Task: estimate the r2SCAN+rVV10 result for Al1 As3 Cs6 (space group #11).
Answer: number of 5p electrons per cesium atom in filled states 5.9, Cs 5p-band center vs. VBM (occupied states) -9.89 eV, number of 3p electrons per aluminum atom in filled states 2.0, number of 4s electrons per arsenic atom in filled states 1.7, As 4s-band center vs. VBM (occupied states) -9.21 eV and number of 4p electrons per arsenic atom in filled states 4.6

Task: estimate the r2SCAN meta-GGA result for Lu3Ga5O12 (space group Ia-3d).
Answer: number of 4p electrons per gallium atom in filled states 0.8, Ga 4p-band center vs. VBM (occupied states) -3.18 eV, number of 2p electrons per oxygen atom in filled states 5.0 and O 2p-band center vs. VBM (occupied states) -2.02 eV

Task: estimate the r2SCAN meta-GGA result for Sc6MnSn2 (space group P-62m).
Answer: number of 3d electrons per scandium atom in filled states 1.8, occupied Sc 3d band centre relative to E$_{F}$ -1.18 eV, number of 3d electrons per manganese atom in filled states 5.6, occupied Mn 3d band centre relative to E$_{F}$ -2.68 eV, number of 5s electrons per tin atom in filled states 1.4 and occupied Sn 5s band centre relative to E$_{F}$ -7.54 eV

Q: What does r2SCAN meta-GGA give for YAuIn (space group P-62m)?
A: The number of 5p electrons per indium atom in filled states is 2.4 and the occupied In 5p band centre relative to E$_{F}$ is -2.78 eV.

Q: What does r2SCAN meta-GGA give for TiNbN2 (space group P4/mmm)?
A: The number of 3d electrons per titanium atom in filled states is 2.5, the occupied Ti 3d band centre relative to E$_{F}$ is -3.75 eV, the number of 4d electrons per niobium atom in filled states is 3.4, the occupied Nb 4d band centre relative to E$_{F}$ is -4.71 eV, the number of 2p electrons per nitrogen atom in filled states is 4.2 and the occupied N 2p band centre relative to E$_{F}$ is -6.00 eV.

Task: estimate the r2SCAN+rVV10 result for Cl8 Rb3 Tl3 Zn1 (space group #166).
Answer: number of 4p electrons per rubidium atom in filled states 6.0, Rb 4p-band center vs. VBM (occupied states) -9.21 eV, number of 6s electrons per thallium atom in filled states 1.9, Tl 6s-band center vs. VBM (occupied states) -2.97 eV, number of 6p electrons per thallium atom in filled states 0.7 and number of 3d electrons per zinc atom in filled states 10

Task: estimate the r2SCAN+rVV10 result for Ba1 Bi2 O1 Sr3 (space group #107).
Answer: number of 2p electrons per oxygen atom in filled states 5.4 and O 2p-band center vs. VBM (occupied states) -3.18 eV

Task: estimate the r2SCAN meta-GGA result for Al1 P1 Pt5 (space group #123).
Answer: number of 5d electrons per platinum atom in filled states 8.9, occupied Pt 5d band centre relative to E$_{F}$ -3.97 eV, number of 3p electrons per aluminum atom in filled states 2.1, occupied Al 3p band centre relative to E$_{F}$ -5.28 eV, number of 3p electrons per phosphorus atom in filled states 3.5 and occupied P 3p band centre relative to E$_{F}$ -6.50 eV

Task: estimate the r2SCAN+U result for Ca2MnO3(PO4) (space group Cm).
Answer: number of 3d electrons per manganese atom in filled states 4.8, Mn 3d-band center vs. VBM (occupied states) -4.27 eV, number of 3p electrons per phosphorus atom in filled states 1.0, P 3p-band center vs. VBM (occupied states) -5.15 eV, number of 2p electrons per oxygen atom in filled states 5.0 and O 2p-band center vs. VBM (occupied states) -2.81 eV

Q: What does r2SCAN meta-GGA give for Pt2SnSi (space group Pmmn)?
A: The number of 3p electrons per silicon atom in filled states is 2.7 and the occupied Si 3p band centre relative to E$_{F}$ is -4.66 eV.

Task: estimate the r2SCAN meta-GGA result for Ir1 Pd1 Sn2 Sr1 (space group #129).
Answer: number of 5p electrons per tin atom in filled states 2.8 and occupied Sn 5p band centre relative to E$_{F}$ -3.08 eV

Q: What does r2SCAN meta-GGA give for Ag2 Ru1 Y2 (space group #139)?
A: The number of 4d electrons per yttrium atom in filled states is 2.1, the occupied Y 4d band centre relative to E$_{F}$ is -1.99 eV, the number of 4d electrons per ruthenium atom in filled states is 7.5, the occupied Ru 4d band centre relative to E$_{F}$ is -1.79 eV, the number of 4d electrons per silver atom in filled states is 9.8 and the occupied Ag 4d band centre relative to E$_{F}$ is -5.14 eV.

Task: estimate the r2SCAN+rVV10 result for C16H12N2O5Pb (space group C2/c).
Answer: number of 6p electrons per lead atom in filled states 1.0, Pb 6p-band center vs. VBM (occupied states) -3.28 eV, number of 2p electrons per carbon atom in filled states 2.6, C 2p-band center vs. VBM (occupied states) -5.57 eV, number of 2p electrons per oxygen atom in filled states 4.6 and O 2p-band center vs. VBM (occupied states) -3.41 eV

Task: estimate the r2SCAN meta-GGA result for Ga4 Ni1 V3 (space group #31).
Answer: number of 3d electrons per vanadium atom in filled states 4.0, occupied V 3d band centre relative to E$_{F}$ -1.61 eV, number of 3d electrons per nickel atom in filled states 8.9, occupied Ni 3d band centre relative to E$_{F}$ -1.89 eV, number of 4s electrons per gallium atom in filled states 1.1 and occupied Ga 4s band centre relative to E$_{F}$ -7.08 eV

Q: What does r2SCAN+U give for Ba1 Cr2 In1 O8 (space group #147)?
A: The number of 3d electrons per chromium atom in filled states is 3.9, the occupied Cr 3d band centre relative to E$_{F}$ is -5.75 eV, the number of 2p electrons per oxygen atom in filled states is 4.8 and the occupied O 2p band centre relative to E$_{F}$ is -4.48 eV.

Task: estimate the r2SCAN meta-GGA result for Ba2 O6 Rh1 Sr1 (space group #225).
Answer: number of 5p electrons per barium atom in filled states 5.9, Ba 5p-band center vs. VBM (occupied states) -11.30 eV, number of 4d electrons per rhodium atom in filled states 6.3, Rh 4d-band center vs. VBM (occupied states) -4.84 eV, number of 2p electrons per oxygen atom in filled states 5.1 and O 2p-band center vs. VBM (occupied states) -1.82 eV